Simulation summary

gaseous GaMe(OSiMe3), name: methyl(trimethylsiloxo)gallium by binary-encounter-Bethe (BEB) theory on Hartree-Fock orbitals with an ωB97M-V threshold (remark: this method missed its lab check) => σ_max (total electron-impact ionization) 19.0 Å²
gaseous SnMe(OH), name: hydroxo(methyl)tin by binary-encounter-Bethe (BEB) theory on G0W0 levels//ωB97X-D3(BJ) (remark: this method missed its lab check) => σ_max (total electron-impact ionization) 9.78 Å²